1. Mg2Zr3In3 (C222): DFT (r2SCAN) mean separation ⟨d⟩ between indium and its 12 closest neighbors 3.183 Å
2. Al5In3 (Amm2): DFT-PBEsol mean separation ⟨d⟩ between indium and its 12 closest neighbors 3.260 Å